Computed values

[PBE0-D3(BJ)/SMD//B3LYP-D4 with 12 explicit outer waters] aqueous ligand substitution [CrF3(H2O)3] + F⁻ → [CrF4(H2O)2]⁻ + H2O (remark: the same calculation in ωB97M-V/SMD missed its lab check; the method's mean absolute error on like measurements is 2.2 log units): base-10 logarithm of the binding constant K at 25 °C = 1.3
[ωB97M-V/SMD//B3LYP-D4 with no outer waters] the aqueous equilibrium [Ni(H2O)6]²⁺ + H3SiO4⁻ ⇌ [Ni(H3SiO4)(H2O)5]⁺ + H2O, ligand, in any protonation state: silicate (remark: this method missed its lab check; the method's mean absolute error on like measurements is 8.1 log units): base-10 logarithm of the binding constant K at 25 °C = 10.2, standard Gibbs free energy of reaction at 25 °C = -58.1 kJ mol⁻¹
[PBE0-D3(BJ)/SMD//B3LYP-D4 with no outer waters] binding of the H3SiO4⁻ anion to [Co(H2O)6]²⁺ yielding [Co(H3SiO4)(H2O)5]⁺ + H2O in water, ligand, in any protonation state: silicate (remark: the same calculation in ωB97M-V/SMD missed its lab check; the method's mean absolute error on like measurements is 8.8 log units): base-10 logarithm of the binding constant K at 25 °C = 9.9
[r2SCAN-D4/SMD//B3LYP-D4 with 12 explicit outer waters] reaction [Ga(H2O)6]³⁺ + HS⁻ ⇌ [Ga(HS)(H2O)5]²⁺ + H2O in aqueous solution, ligand, in any protonation state: sulfide (remark: the same calculation in ωB97M-V/SMD missed its lab check; the method's mean absolute error on like measurements is 1.9 log units): base-10 logarithm of the binding constant K at 25 °C = 4.5
[r2SCAN-D4/SMD//B3LYP-D4 with 12 explicit outer waters] displacement of one H2O from aqueous [Al(H2O)6]³⁺ by F⁻ to form [AlF(H2O)5]²⁺ (remark: the same calculation in ωB97M-V/SMD missed its lab check; the method's mean absolute error on like measurements is 1.9 log units): base-10 logarithm of the binding constant K at 25 °C = 5.9
[PBE0-D3(BJ)/SMD//B3LYP-D4 with 12 explicit outer waters] the aqueous equilibrium [Cd(H2O)7]²⁺ + C6H5N3 ⇌ [Cd(C6H5N3)(H2O)5]²⁺ + 2 H2O, ligand, in any protonation state: benzotriazole (remark: the same calculation in ωB97M-V/SMD missed its lab check; the method's mean absolute error on like measurements is 2.2 log units): base-10 logarithm of the binding constant K at 25 °C = 4.0
[ωB97M-V/SMD//B3LYP-D4 with no outer waters] formation of [Cd(C2H3N3)(H2O)5]²⁺ from [Cd(H2O)7]²⁺ and C2H3N3 with release of 2 H2O in aqueous solution, ligand, in any protonation state: 1,2,4-triazole (remark: this method missed its lab check; the method's mean absolute error on like measurements is 8.1 log units): base-10 logarithm of the binding constant K at 25 °C = 1.8, standard Gibbs free energy of reaction at 25 °C = -10.6 kJ mol⁻¹
[ωB97M-V/SMD//B3LYP-D4 with 12 explicit outer waters] the aqueous equilibrium [Mn(H2O)6]²⁺ + C6H5N3 ⇌ [Mn(C6H5N3)(H2O)5]²⁺ + H2O, ligand, in any protonation state: benzotriazole (remark: this method missed its lab check; the method's mean absolute error on like measurements is 1.8 log units): base-10 logarithm of the binding constant K at 25 °C = 0.2, standard Gibbs free energy of reaction at 25 °C = -1.4 kJ mol⁻¹
[ωB97M-V/C-PCM//B3LYP-D4 with no outer waters] binding of the C3H6NO3⁻ anion to [Zn(H2O)6]²⁺ yielding [Zn(C3H6NO3)(H2O)4]⁺ + 2 H2O in water, ligand, in any protonation state: L-serinate (remark: the same calculation in ωB97M-V/SMD missed its lab check): base-10 logarithm of the binding constant K at 25 °C = 15.3
[ωB97M-V/SMD//B3LYP-D4 with 12 explicit outer waters plus a DLPNO-CCSD(T) correction found without them] aqueous complexation of [In(H2O)6]³⁺ with the dianion C2H2O2S²⁻ yielding [In(C2H2O2S)(H2O)4]⁺ plus 2 H2O, ligand, in any protonation state: thioglycolate (remark: the same calculation in ωB97M-V/SMD missed its lab check; the method's mean absolute error on like measurements is 2.3 log units): base-10 logarithm of the binding constant K at 25 °C = 19.0
[r2SCAN-D4/SMD//B3LYP-D4 with no outer waters] ligand substitution [Ba(H2O)9]²⁺ + C2O4²⁻ ⇄ [Ba(C2O4)(H2O)8]⁰ + H2O in aqueous medium, ligand, in any protonation state: oxalate (remark: the same calculation in ωB97M-V/SMD missed its lab check; the method's mean absolute error on like measurements is 8.8 log units): base-10 logarithm of the binding constant K at 25 °C = 4.9
[PBE0-D3(BJ)/SMD//B3LYP-D4 with no outer waters] binding of the C2H3N4⁻ anion to [Ni(H2O)6]²⁺ yielding [Ni(C2H4N4)(OH)(H2O)4]⁺ + H2O in water, ligand, in any protonation state: 3-amino-1,2,4-triazole (remark: the same calculation in ωB97M-V/SMD missed its lab check; the method's mean absolute error on like measurements is 8.8 log units): base-10 logarithm of the binding constant K at 25 °C = 11.7
[PBE0-D3(BJ)/SMD//B3LYP-D4 with no outer waters] aqueous complexation reaction [Co(H2O)6]2+ + NH3 = [Co(NH3)(H2O)5]2+ + H2O (remark: the same calculation in ωB97M-V/SMD missed its lab check; the method's mean absolute error on like measurements is 8.8 log units): base-10 logarithm of the binding constant K at 25 °C = 5.5
[r2SCAN-D4/SMD//B3LYP-D4 with no outer waters] NH3 binding to [Ir(NH3)(H2O)5]³⁺ in water (giving [Ir(NH3)2(H2O)4]³⁺ + H2O) (remark: the same calculation in ωB97M-V/SMD missed its lab check; the method's mean absolute error on like measurements is 8.8 log units): base-10 logarithm of the binding constant K at 25 °C = 15.3
[LC-ωPBE-D3(BJ)/SMD//B3LYP-D4 with no outer waters] aqueous complexation reaction [Zn(C3H4N2)(H2O)5]2+ + C3H4N2 = [Zn(C3H4N2)2(H2O)4]2+ + H2O, ligand, in any protonation state: imidazole (remark: the same calculation in ωB97M-V/SMD missed its lab check; the method's mean absolute error on like measurements is 8.8 log units): base-10 logarithm of the binding constant K at 25 °C = 3.9
[PBE0-D3(BJ)/SMD//B3LYP-D4 with no outer waters] conversion of [Mn(H2O)6]²⁺ to dissolved [Mn(C3H2O4)(H2O)4] in water with uptake of one C3H2O4²⁻ and loss of 2 H2O, ligand, in any protonation state: malonate (remark: the same calculation in ωB97M-V/SMD missed its lab check; the method's mean absolute error on like measurements is 8.8 log units): base-10 logarithm of the binding constant K at 25 °C = 12.7
[ωB97M-V/SMD//B3LYP-D4 with no outer waters] aqueous complexation of [Fe(H2O)6]³⁺ with the dianion C4H4O5²⁻ yielding [Fe(C4H4O5)(H2O)4]⁺ plus 2 H2O, ligand, in any protonation state: L-malate (remark: this method missed its lab check; the method's mean absolute error on like measurements is 8.1 log units): base-10 logarithm of the binding constant K at 25 °C = 28.2, standard Gibbs free energy of reaction at 25 °C = -160.7 kJ mol⁻¹
[DLPNO-CCSD(T)/CBS//B3LYP-D4 plus ωB97M-V/SMD solvation with no outer waters] CH5N binding to [In(H2O)6]³⁺ in water (giving [In(CH5N)(H2O)5]³⁺ + H2O), ligand, in any protonation state: methylamine (remark: the same calculation in ωB97M-V/SMD missed its lab check; the method's mean absolute error on like measurements is 9.5 log units): base-10 logarithm of the binding constant K at 25 °C = 7.2
[LC-ωPBE-D3(BJ)/SMD//B3LYP-D4 with no outer waters] displacement of one H2O from aqueous [Ru(H2O)6]³⁺ by C8H4O4²⁻ to form [Ru(C8H5O4)(OH)(H2O)4]⁺, ligand, in any protonation state: phthalate (remark: the same calculation in ωB97M-V/SMD missed its lab check; the method's mean absolute error on like measurements is 8.8 log units): base-10 logarithm of the binding constant K at 25 °C = 23.4
[PBE0-D3(BJ)/SMD//B3LYP-D4 with no outer waters] reaction [Co(H2O)6]³⁺ + NO3⁻ ⇌ [Co(NO3)(H2O)5]²⁺ + H2O in aqueous solution, ligand, in any protonation state: nitrate (remark: the same calculation in ωB97M-V/SMD missed its lab check; the method's mean absolute error on like measurements is 8.8 log units): base-10 logarithm of the binding constant K at 25 °C = 6.1
[LC-ωPBE-D3(BJ)/SMD//B3LYP-D4 with no outer waters] formation of [Cu(NH3)6]²⁺ from [Cu(NH3)5]²⁺ and NH3 in water (remark: the same calculation in ωB97M-V/SMD missed its lab check; the method's mean absolute error on like measurements is 8.8 log units): base-10 logarithm of the binding constant K at 25 °C = -2.7
[ωB97M-V/SMD//B3LYP-D4 with 12 explicit outer waters] the aqueous equilibrium [Fe(NO3)(H2O)5]²⁺ + NO3⁻ ⇌ [Fe(NO3)2(H2O)4]⁺ + H2O, ligand, in any protonation state: nitrate (remark: this method missed its lab check; the method's mean absolute error on like measurements is 1.8 log units): base-10 logarithm of the binding constant K at 25 °C = -3.5, standard Gibbs free energy of reaction at 25 °C = 20.1 kJ mol⁻¹
[LC-ωPBE-D3(BJ)/SMD//B3LYP-D4 with no outer waters] NH3 binding to [Ir(H2O)6]³⁺ in water (giving [Ir(NH3)(H2O)5]³⁺ + H2O) (remark: the same calculation in ωB97M-V/SMD missed its lab check; the method's mean absolute error on like measurements is 8.8 log units): base-10 logarithm of the binding constant K at 25 °C = 16.2
[DLPNO-CCSD(T)/CBS//B3LYP-D4 plus ωB97M-V/SMD solvation with no outer waters] binding of the C6H4N3⁻ anion to [Sn(H2O)5]²⁺ yielding [Sn(C6H5N3)(OH)(H2O)2]⁺ + 2 H2O in water, ligand, in any protonation state: benzotriazole (remark: the same calculation in ωB97M-V/SMD missed its lab check; the method's mean absolute error on like measurements is 9.5 log units): base-10 logarithm of the binding constant K at 25 °C = 11.5